Relaxed structures from a DFT study of an ordered monolayer of the phosphonic acid C10H6F17O3P (R-PO(OH)2 → RPO3* + H2, R = 1H,1H,2H,2H-perfluorodecyl) on bare Rh(111)

They can include metastable forms, forms that only their symmetry keeps from distorting, and reference structures, such as a clean host or a free molecule. Many lattices were held, and may come from another functional. Learned potentials proposed many of the starting structures, and made any amorphous part.

A slab (20 C, 34 F, 8 H, 6 O, 2 P and 40 Rh atoms), relaxed in rev-vdW-DF2 with the first 20 atoms held:
110
Lattice="-9.3749 6.9591 0 -2.6785 -4.6394 0 0 0 42" pbc="T T F"
Rh -2.678 -3.093 1
Rh -6.696 -0.773 1
Rh -4.018 -0.773 1
Rh -1.339 -0.773 1
Rh -10.714 1.546 1
Rh -8.036 1.546 1
Rh -5.357 1.546 1
Rh -2.678 1.546 1
Rh -9.375 3.866 1
Rh -6.696 3.866 1
Rh -5.357 -1.546 3.187
Rh -2.679 -1.546 3.187
Rh -9.375 0.773 3.187
Rh -6.696 0.773 3.187
Rh -4.018 0.773 3.187
Rh -1.339 0.773 3.187
Rh -10.714 3.093 3.187
Rh -8.036 3.093 3.187
Rh -5.357 3.093 3.187
Rh -9.375 5.413 3.187
Rh -4.02 -2.32 5.378
Rh -8.046 -0.007 5.389
Rh -5.362 -0.003 5.378
Rh -2.68 0.002 5.374
Rh -9.38 2.323 5.384
Rh -6.701 2.322 5.366
Rh -4.014 2.319 5.38
Rh -10.709 4.635 5.355
Rh -8.035 4.636 5.38
Rh -9.367 6.952 5.363
Rh -2.674 -3.101 7.504
Rh -3.998 -0.767 7.538
Rh -1.343 -0.771 7.498
Rh -8.025 1.539 7.509
Rh -5.37 1.545 7.513
Rh -6.705 -0.766 7.57
Rh -2.667 1.525 7.565
Rh -10.714 1.571 7.56
Rh -6.685 3.84 7.563
Rh -9.405 3.863 7.566
O -6.576 -0.806 9.626
O -3.999 -0.825 9.569
O -10.634 1.468 9.597
O -2.602 1.6 9.62
O -6.873 3.767 9.608
O -9.437 4.016 9.62
P -5.283 -1.551 10.077
P -8.085 4.63 10.082
H -3.081 -1.021 11.84
H -8.745 1.011 11.823
C -5.215 -1.476 11.873
C -8.037 4.683 11.883
H -5.599 -0.479 12.145
H -8.683 5.523 12.19
H -3.448 -2.702 12.304
H -5.903 -2.227 12.292
H -8.484 3.758 12.281
H -6.029 3.932 12.27
C -3.783 -1.658 12.401
C -6.597 4.867 12.391
F -1.495 -0.489 13.797
F -7.047 1.421 13.81
C -3.735 -1.259 13.862
C -9.282 0.637 13.853
F -4.161 0.054 13.999
F -9.76 1.931 13.971
F -1.847 -2.626 14.287
F -7.402 -0.703 14.365
C -2.31 -1.354 14.492
C -7.871 0.576 14.52
F -4.594 -2.047 14.595
F -7.453 4.465 14.573
C -2.23 -1.019 16.023
C -7.808 0.955 16.044
F -5.55 1.726 16.035
F -9.35 6.726 15.983
F -2.713 0.246 16.203
F -8.266 2.231 16.184
F -5.916 -0.41 16.542
F -9.702 4.591 16.491
F -3.03 -1.904 16.687
C -0.793 -1.097 16.653
F -8.638 0.106 16.72
C -6.378 0.864 16.696
C -0.752 -0.738 18.187
C -6.342 1.22 18.23
F -4.077 1.983 18.248
F -10.546 2.362 18.182
F -1.219 0.535 18.348
F -6.791 2.497 18.391
F -4.447 -0.158 18.727
F -8.225 4.868 18.693
C -8.7 6.139 18.838
F -1.574 -1.601 18.852
F -7.179 0.367 18.892
C -4.916 1.115 18.887
C -4.881 1.45 20.418
C -11.342 1.856 20.365
F -9.043 2.585 20.428
F -2.406 -3.823 20.542
F -5.267 -2.448 20.497
F -5.321 2.725 20.613
F -2.981 0.087 21.004
F -9.453 0.497 20.983
C -9.927 1.759 21.031
F -9.483 5.645 21.049
F -5.701 0.59 21.091
C -3.465 1.346 21.081
F -10.045 2.129 22.327
F -3.585 1.683 22.386

A slab (20 C, 34 F, 8 H, 6 O, 2 P and 40 Rh atoms), relaxed in rev-vdW-DF2 with the first 20 atoms held:
110
Lattice="0 -9.2788 0 6.6964 -2.3197 0 0 0 42" pbc="T T F"
Rh 4.018 -10.052 1
Rh 0 -7.732 1
Rh 2.679 -7.732 1
Rh 5.357 -7.732 1
Rh 1.339 -5.413 1
Rh 4.018 -5.413 1
Rh 0 -3.093 1
Rh 2.679 -3.093 1
Rh 5.357 -3.093 1
Rh 1.339 -0.773 1
Rh 5.357 -10.825 3.187
Rh 1.339 -8.505 3.187
Rh 4.018 -8.505 3.187
Rh 0 -6.186 3.187
Rh 2.679 -6.186 3.187
Rh 5.357 -6.186 3.187
Rh 1.339 -3.866 3.187
Rh 4.018 -3.866 3.187
Rh 0 -1.546 3.187
Rh 2.679 -1.546 3.187
Rh 2.683 -9.286 5.353
Rh 5.346 -9.271 5.376
Rh 6.692 -6.956 5.38
Rh 1.336 -6.947 5.356
Rh 4.029 -6.949 5.357
Rh 2.672 -4.636 5.384
Rh 5.369 -4.631 5.39
Rh 1.339 -2.334 5.391
Rh 4.015 -2.323 5.374
Rh 6.693 -2.319 5.355
Rh 4.008 -10.02 7.536
Rh 0.022 -7.735 7.5
Rh 2.664 -7.728 7.502
Rh 4.009 -5.419 7.504
Rh 1.34 -0.743 7.505
Rh 5.321 -7.742 7.552
Rh 1.357 -5.439 7.566
Rh 0.001 -3.068 7.582
Rh 2.675 -3.099 7.557
Rh 5.393 -3.089 7.561
O 3.897 -10.074 9.567
O 5.313 -7.658 9.589
O 1.181 -5.525 9.61
O 0.007 -3.202 9.628
O 2.871 -3.145 9.587
O 5.427 -2.87 9.618
P 6.647 -7.011 10.081
P 4.065 -2.264 10.061
H 1.872 -1.572 11.761
C 6.615 -7.079 11.88
H 4.502 -6.501 11.945
C 3.974 -2.202 11.851
H 3.026 -9.529 12.071
H 6.531 -8.148 12.142
H 3.841 -3.235 12.211
H 4.932 -1.829 12.246
H 0.887 -4.399 12.262
C 2.804 -1.305 12.289
H 5.642 -5.193 12.355
C 5.447 -6.271 12.465
F 0.327 -0.74 13.732
C 2.578 -1.475 13.776
C 5.262 -6.596 13.939
F 3.025 -5.814 14.01
F 2.153 -2.769 14.032
F 1.906 -8.498 14.07
F 4.828 -7.903 14.08
C 1.52 -9.776 14.375
F 4.659 -4.367 14.428
F 3.763 -10.572 14.451
F 6.461 -6.5 14.605
C 4.233 -5.653 14.644
F 5.762 -2.138 15.945
C 1.306 -0.616 15.926
C 4.04 -5.853 16.191
F 0.873 -1.884 16.19
F 0.683 -7.612 16.265
F 1.804 -5.021 16.269
F 3.613 -7.132 16.405
F 2.508 -9.698 16.536
C 0.272 -8.885 16.541
F 3.459 -3.581 16.633
F 5.252 -5.688 16.793
C 3.021 -4.855 16.86
F 4.557 -10.506 18.14
C 0.095 -9.027 18.1
C 2.856 -5.033 18.417
F 6.353 -3.333 18.37
F 6.202 -9.058 18.482
F 0.624 -4.167 18.492
C 5.773 -10.331 18.732
F 1.307 -8.843 18.695
F 2.422 -6.303 18.665
F 2.293 -2.748 18.857
F 4.072 -4.861 19.007
C 1.847 -4.02 19.078
C 5.582 -10.485 20.28
F 3.36 -9.569 20.397
F 5.087 -2.45 20.548
C 1.666 -4.197 20.625
F 5.025 -8.184 20.752
F 6.151 -5.557 20.752
C 4.596 -9.453 20.924
F 0.088 -8.026 20.908
F 1.178 -5.445 20.88
F 2.873 -4.061 21.247
F 1.151 -1.908 21.178
C 0.688 -3.171 21.296
F 4.527 -9.708 22.252
F 0.599 -3.476 22.612

A slab (20 C, 34 F, 8 H, 6 O, 2 P and 40 Rh atoms), relaxed in rev-vdW-DF2 with the first 20 atoms held:
110
Lattice="-9.3749 6.9591 0 -2.6785 -4.6394 0 0 0 42" pbc="T T F"
Rh -2.678 -3.093 1
Rh -6.696 -0.773 1
Rh -4.018 -0.773 1
Rh -1.339 -0.773 1
Rh -10.714 1.546 1
Rh -8.036 1.546 1
Rh -5.357 1.546 1
Rh -2.678 1.546 1
Rh -9.375 3.866 1
Rh -6.696 3.866 1
Rh -5.357 -1.546 3.187
Rh -2.679 -1.546 3.187
Rh -9.375 0.773 3.187
Rh -6.696 0.773 3.187
Rh -4.018 0.773 3.187
Rh -1.339 0.773 3.187
Rh -10.714 3.093 3.187
Rh -8.036 3.093 3.187
Rh -5.357 3.093 3.187
Rh -9.375 5.413 3.187
Rh -4.025 -2.321 5.38
Rh -1.342 -2.315 5.368
Rh -8.04 -0.003 5.378
Rh -5.351 -0.006 5.355
Rh -2.678 -0.005 5.379
Rh -0.007 -0.006 5.387
Rh -9.375 2.317 5.377
Rh -6.7 2.32 5.375
Rh -4.011 2.312 5.36
Rh -8.033 4.64 5.379
Rh -2.667 -3.099 7.506
Rh -6.695 -0.785 7.504
Rh -8.01 1.539 7.547
Rh -5.361 1.548 7.497
Rh -9.385 3.867 7.514
Rh -4.046 -0.784 7.552
Rh -1.32 -0.796 7.57
Rh -10.713 1.562 7.561
Rh -2.684 1.567 7.558
Rh -6.698 3.841 7.572
O -1.463 -0.798 9.632
O -4.042 -0.701 9.59
O -7.954 1.37 9.58
O -2.691 1.472 9.599
O -10.518 1.639 9.605
O -6.77 3.934 9.63
P -2.73 -0.011 10.075
P -9.308 0.778 10.084
C -2.79 0.024 11.871
C -9.255 0.866 11.889
H -4.187 1.706 11.946
H -11.043 2.125 11.947
H -4.965 0.106 12.027
H -8.449 1.585 12.111
H -2.711 -1.012 12.239
H -1.905 0.578 12.224
H -6.256 4.525 12.275
C -4.089 0.686 12.355
C -10.573 1.322 12.536
H -8.614 5.132 12.61
F -6.475 0.874 13.85
F -9.407 2.924 13.84
C -4.093 0.774 13.866
C -10.288 1.854 13.928
F -2.678 -3.522 13.986
F -5.353 2.761 14.175
F -3.012 1.52 14.293
F -3.968 -0.487 14.417
C -5.377 1.42 14.469
F -9.814 5.998 14.64
F -9.678 0.887 14.697
C -11.558 2.358 14.685
F -7.57 2.466 15.927
C -5.536 1.217 16.018
F -6.043 -0.033 16.234
C -11.334 2.791 16.178
F -10.343 3.729 16.194
F -3.558 -2.394 16.305
F -4.307 1.3 16.6
C -6.468 2.271 16.708
F -1.573 0.181 16.767
F -5.782 3.442 16.801
C -3.22 -3.574 16.901
F -10.927 1.698 16.891
F -8.002 0.999 17.995
C -6.943 1.84 18.144
F -8.106 3.918 18.307
C -2.999 -3.303 18.436
F -1.803 -2.67 18.613
F -2.658 1.828 18.63
F -3.909 -1.11 18.702
F -5.928 1.175 18.771
C -4.116 -2.405 19.084
F -0.291 0.136 19.085
C -7.393 3.029 19.06
F -6.282 3.646 19.556
F -9.514 2.218 19.815
C -8.282 2.584 20.27
C -4.138 -2.462 20.648
F -6.319 -1.47 20.828
F -8.965 4.825 20.795
F -7.697 1.51 20.882
F -1.903 0.949 21.042
F -2.87 -2.272 21.122
F -4.592 -0.148 21.152
C -5.064 -1.399 21.328
C -8.502 3.687 21.358
F -7.357 3.958 22.02
F -9.417 3.237 22.246
F -5.11 -1.658 22.655

A slab (10 C, 17 F, 4 H, 3 O, 1 P and 24 Rh atoms), relaxed in rev-vdW-DF2 with the first 12 atoms held:
59
Lattice="-6.6964 2.3197 0 -2.6785 -4.6394 0 0 0 42" pbc="T T F"
Rh -5.357 -3.093 1
Rh -2.679 -3.093 1
Rh -6.696 -0.773 1
Rh -4.018 -0.773 1
Rh -1.339 -0.773 1
Rh -5.357 1.546 1
Rh -4.018 -3.866 3.187
Rh -8.036 -1.547 3.187
Rh -5.357 -1.547 3.187
Rh -2.679 -1.547 3.187
Rh -6.696 0.773 3.187
Rh -4.018 0.773 3.187
Rh -5.351 -0.002 5.341
Rh -2.68 -4.637 5.378
Rh -6.689 -2.323 5.361
Rh -4.014 -2.326 5.383
Rh -1.343 -2.319 5.373
Rh -2.673 -0.002 5.383
Rh -2.659 -3.091 7.546
Rh -6.685 -0.777 7.501
Rh -4.043 -0.76 7.513
Rh -1.33 -0.792 7.544
Rh -5.342 1.529 7.504
Rh -5.384 -3.078 7.581
O -2.706 -3.151 9.581
O -1.332 -0.714 9.576
O -5.288 -3.114 9.664
P -3.996 -3.875 10.079
H -6.439 1.356 11.612
C -3.856 -3.98 11.872
H -8.371 -1.709 11.976
C -9.226 -2.363 12.209
H -2.043 0.083 12.238
H -3.909 -2.969 12.306
F -5.071 0.035 13.217
F -6.792 -2.659 13.709
C -6.481 1.888 13.67
F -0.841 -1.27 13.983
C -5.155 1.144 14.028
F -2.57 -3.959 14.474
F -3.612 -1.194 15.054
C -5.001 0.69 15.521
F -2.62 0.74 15.53
F -6.05 -0.13 15.827
C -3.668 -0.078 15.841
F -7.735 -2.836 16.305
F -2.129 -2.41 16.903
C -3.529 -0.527 17.343
F -1.144 -0.47 17.372
F -4.574 -1.354 17.64
C -2.197 -1.287 17.674
F -3.593 0.583 18.134
F -7.345 -1.325 18.816
C -2.055 -1.722 19.174
F -6.346 0.589 19.243
F -3.093 -2.544 19.508
C -7.43 -0.171 19.511
F -2.087 -0.615 19.972
F -7.435 -0.463 20.832

A slab (10 C, 17 F, 4 H, 3 O, 1 P and 24 Rh atoms), relaxed in rev-vdW-DF2 with the first 12 atoms held:
59
Lattice="-6.6964 2.3197 0 -2.6785 -4.6394 0 0 0 42" pbc="T T F"
Rh -5.357 -3.093 1
Rh -2.679 -3.093 1
Rh -6.696 -0.773 1
Rh -4.018 -0.773 1
Rh -1.339 -0.773 1
Rh -5.357 1.546 1
Rh -4.018 -3.866 3.187
Rh -8.036 -1.547 3.187
Rh -5.357 -1.547 3.187
Rh -2.679 -1.547 3.187
Rh -6.696 0.773 3.187
Rh -4.018 0.773 3.187
Rh -4.011 -2.322 5.342
Rh -6.701 -2.319 5.374
Rh -8.028 -0.004 5.381
Rh -5.359 0.003 5.38
Rh -2.672 -0.004 5.359
Rh -6.692 2.312 5.381
Rh -5.345 -3.098 7.501
Rh -2.703 -3.083 7.51
Rh -4.002 -0.791 7.505
Rh -6.681 -0.796 7.554
Rh -1.364 -0.764 7.561
Rh -5.337 1.552 7.554
O -1.294 -0.837 9.618
O -6.644 -0.723 9.602
O -5.414 1.525 9.596
P -6.684 0.759 10.074
H -3.264 -4.077 11.726
C -6.674 0.758 11.874
H -7.344 -0.057 12.191
H -5.659 0.471 12.19
F -2.71 -0.792 12.516
C -0.396 -0.206 12.492
F -5.108 -2.771 13.086
H -8.984 -2.148 13.161
C -1.661 -0.368 13.311
C -4.781 -3.699 14.042
F -1.472 -1.347 14.269
F -4.382 0.306 14.347
F -3.698 -3.237 14.744
F -6.946 -1.678 14.755
C -3.305 0.8 15.039
C -6.436 -2.496 15.728
F -2.96 -0.091 16.007
F -5.351 -1.89 16.29
F -5.951 1.392 16.266
F -1.602 -2.737 16.641
C -7.528 -2.682 16.847
C -7.959 -1.353 17.572
F -3.581 -4.206 17.834
F -4.367 1.113 17.802
F -6.891 -0.896 18.292
C -2.477 -3.842 18.55
F -3.185 -1.542 18.528
C -2.864 -2.558 19.357
F -6.211 2.137 19.456
F -3.944 -2.851 20.119
F -1.859 -2.165 20.168

A slab (10 C, 17 F, 4 H, 3 O, 1 P and 24 Rh atoms), relaxed in rev-vdW-DF2 with the first 12 atoms held:
59
Lattice="-6.6964 2.3197 0 -2.6785 -4.6394 0 0 0 42" pbc="T T F"
Rh -5.357 -3.093 1
Rh -2.679 -3.093 1
Rh -6.696 -0.773 1
Rh -4.018 -0.773 1
Rh -1.339 -0.773 1
Rh -5.357 1.546 1
Rh -4.018 -3.866 3.187
Rh -8.036 -1.547 3.187
Rh -5.357 -1.547 3.187
Rh -2.679 -1.547 3.187
Rh -6.696 0.773 3.187
Rh -4.018 0.773 3.187
Rh -2.672 -0.002 5.342
Rh -6.698 -2.318 5.38
Rh -4.01 -2.323 5.36
Rh -8.031 -0.007 5.38
Rh -5.36 0.002 5.374
Rh -6.689 2.317 5.383
Rh -5.341 -3.113 7.505
Rh -6.676 -0.773 7.541
Rh -4.005 -0.777 7.503
Rh -1.362 -0.762 7.512
Rh -2.702 -3.081 7.564
Rh -5.347 1.521 7.563
O -2.598 -3.11 9.624
O -6.714 -0.839 9.571
O -5.353 1.598 9.624
P -8.009 -1.552 10.069
F -2.774 -0.726 11.678
H -7.293 0.604 11.775
C -7.897 -1.491 11.867
H -6.936 -1.974 12.109
H -8.698 -2.097 12.315
F -3.597 -2.646 12.429
C -7.885 -0.06 12.425
C -2.574 -1.737 12.595
H -7.389 -0.079 13.406
F -4.244 0.635 13.516
C -2.722 -1.128 14.026
F -5.095 -1.303 14.189
F -1.698 -0.227 14.193
C -4.07 -0.415 14.375
F -2.551 -2.151 14.923
F -8.182 -2.606 15.357
F -6.54 0.142 15.905
C -4.155 0.125 15.854
F -3.086 0.942 16.087
C -5.462 0.938 16.174
F -4.097 -0.943 16.701
F -2.987 -3.67 17.155
C -5.573 1.439 17.662
F -1.265 -0.94 17.778
F -7.199 -2.367 17.915
C -0.201 -0.107 17.983
F -5.502 0.366 18.502
C -2.996 -4.209 19.449
F -4.184 -3.57 19.568
F -2.007 -3.333 19.73
F -6.975 1.74 20.344

A slab (10 C, 17 F, 4 H, 3 O, 1 P and 28 Rh atoms), relaxed in rev-vdW-DF2 with the first 14 atoms held:
63
Lattice="-1.3393 6.9591 0 -5.3571 -4.6394 0 0 0 42" pbc="T T F"
Rh -5.357 -3.093 1
Rh -4.018 -0.773 1
Rh -1.339 -0.773 1
Rh -5.357 1.546 1
Rh -2.679 1.546 1
Rh -4.018 3.866 1
Rh -1.339 3.866 1
Rh -5.357 -1.546 3.187
Rh -2.679 -1.546 3.187
Rh -4.018 0.773 3.187
Rh -1.339 0.773 3.187
Rh -5.357 3.093 3.187
Rh -2.679 3.093 3.187
Rh -1.339 5.413 3.187
Rh -4.01 -2.319 5.36
Rh -5.361 0.008 5.365
Rh -2.676 0.013 5.364
Rh -6.684 2.31 5.366
Rh -4.018 2.32 5.38
Rh -1.344 2.311 5.362
Rh -2.692 4.634 5.364
Rh -5.362 -3.084 7.51
Rh -4.023 -0.783 7.509
Rh -1.338 -0.776 7.512
Rh -1.325 3.864 7.506
Rh -5.387 1.524 7.59
Rh -2.651 1.532 7.56
Rh -4.022 3.898 7.562
O -2.722 1.599 9.599
O -4.049 3.812 9.608
O -5.3 1.556 9.67
P -4.016 2.325 10.091
H -2.049 3.555 11.377
C -3.857 2.387 11.882
H -3.711 1.35 12.222
H -4.797 2.753 12.319
C -2.658 3.294 12.257
F -5.141 -0.904 12.515
F -1.252 1.429 12.723
H -3.009 4.239 12.696
C -1.743 2.611 13.247
C -5.878 -1.144 13.65
F -2.907 -0.715 14.023
F -1.009 4.693 14.103
F -4.423 -2.928 14.267
F -2.436 2.285 14.396
C -4.925 -1.744 14.741
C -3.707 -0.829 15.129
F -4.171 0.404 15.476
F -0.86 -0.235 15.614
F -5.655 -1.991 15.863
F -3.712 4.346 15.969
C -2.842 -1.38 16.321
C -1.622 -0.473 16.721
F -2.105 0.712 17.195
F -5.396 2.427 17.242
F -1.481 4.707 17.333
F -3.642 -1.497 17.42
C -2.033 5.857 17.818
C -6.204 2.126 18.282
F -5.31 -3.689 18.843
F -2.775 5.561 18.925
F -5.485 1.443 19.202

A slab (10 C, 17 F, 4 H, 3 O, 1 P and 28 Rh atoms), relaxed in rev-vdW-DF2 with the first 14 atoms held:
63
Lattice="-1.3393 6.9591 0 -5.3571 -4.6394 0 0 0 42" pbc="T T F"
Rh -5.357 -3.093 1
Rh -4.018 -0.773 1
Rh -1.339 -0.773 1
Rh -5.357 1.546 1
Rh -2.679 1.546 1
Rh -4.018 3.866 1
Rh -1.339 3.866 1
Rh -5.357 -1.546 3.187
Rh -2.679 -1.546 3.187
Rh -4.018 0.773 3.187
Rh -1.339 0.773 3.187
Rh -5.357 3.093 3.187
Rh -2.679 3.093 3.187
Rh -1.339 5.413 3.187
Rh -4.017 -2.32 5.341
Rh -5.361 0.003 5.382
Rh -2.672 -0.004 5.358
Rh -4.024 2.315 5.357
Rh -1.34 2.33 5.362
Rh -2.671 4.641 5.383
Rh -1.341 6.955 5.376
Rh -5.351 -3.079 7.509
Rh -4.007 -0.79 7.51
Rh -2.677 1.548 7.504
Rh -4.033 3.86 7.509
Rh -1.363 -0.763 7.567
Rh -5.337 1.555 7.552
Rh -1.34 3.837 7.601
O -1.285 -0.776 9.619
O -5.401 1.51 9.588
O -1.357 3.935 9.685
P -1.34 5.434 10.099
H -4.729 -3.905 11.397
C -1.266 5.634 11.89
C -5.253 -4.452 12.197
H -5.697 0.497 12.222
H -0.916 0.593 12.266
H -2.119 5.129 12.368
F -3.729 -2.058 12.685
F -4.571 2.297 13.434
C -5.856 2.809 13.485
C -4.399 -2.614 13.751
F -5.669 -2.099 13.766
F -2.859 -0.092 14.284
F -6.483 2.219 14.561
F -3.721 4.28 15.011
C -3.66 -2.194 15.068
C -3.577 -0.642 15.311
F -4.841 -0.129 15.292
F -2.104 1.875 15.879
F -4.308 -2.762 16.124
F -1.645 -0.76 16.71
C -2.903 -0.236 16.675
C -2.8 1.315 16.911
F -4.064 1.835 16.929
F -1.331 3.886 17.51
F -3.638 -0.767 17.695
C -2.092 1.722 18.25
F -0.813 1.246 18.251
C -2.01 3.266 18.499
F -3.244 3.807 18.594
F -2.769 1.18 19.303
F -1.357 3.473 19.665

A slab (10 C, 17 F, 4 H, 3 O, 1 P and 28 Rh atoms), relaxed in rev-vdW-DF2 with the first 14 atoms held:
63
Lattice="-1.3393 6.9591 0 -5.3571 -4.6394 0 0 0 42" pbc="T T F"
Rh -5.357 -3.093 1
Rh -4.018 -0.773 1
Rh -1.339 -0.773 1
Rh -5.357 1.546 1
Rh -2.679 1.546 1
Rh -4.018 3.866 1
Rh -1.339 3.866 1
Rh -5.357 -1.546 3.187
Rh -2.679 -1.546 3.187
Rh -4.018 0.773 3.187
Rh -1.339 0.773 3.187
Rh -5.357 3.093 3.187
Rh -2.679 3.093 3.187
Rh -1.339 5.413 3.187
Rh -4.018 -2.321 5.38
Rh -5.349 -0.001 5.361
Rh -2.692 -0.007 5.365
Rh -0.004 0.007 5.363
Rh -4.015 2.331 5.364
Rh -1.327 2.31 5.364
Rh -2.684 4.63 5.363
Rh -1.324 -0.777 7.506
Rh -5.363 1.533 7.509
Rh -2.679 1.542 7.512
Rh -1.345 3.874 7.509
Rh -5.384 -3.113 7.574
Rh -4.018 -0.743 7.571
Rh -3.988 3.849 7.57
O -5.299 -3.088 9.631
O -4.053 -0.839 9.624
O -4.059 3.905 9.624
P -4.017 -2.325 10.094
F -2.743 0.49 11.81
C -3.999 -2.36 11.906
H -5.158 -0.493 12.044
H -4.695 -3.166 12.19
H -4.334 4.274 12.217
C -4.411 -1.061 12.618
C -3.245 -0.133 12.927
F -2.391 2.828 13.19
F -2.197 -0.844 13.488
F -4.765 1.614 13.466
H -4.864 -1.323 13.586
C -3.658 0.966 13.959
C -2.587 2.057 14.304
F -1.406 1.442 14.618
F -1.525 4.757 14.802
F -4.013 0.321 15.115
F -4.124 3.676 15.13
C -2.992 3.004 15.498
C -1.889 4.045 15.907
F -6.255 2.196 16.348
F -0.805 3.349 16.364
F -2.076 -1.199 16.586
F -3.26 2.25 16.601
C -2.334 5.055 17.029
C -1.226 6.084 17.439
F -5.478 0.774 17.874
F -2.693 4.348 18.14
F -1.372 0.852 18.229
C -0.288 0.124 18.575
F -4.606 -3.672 18.776
F -1.885 6.432 19.729
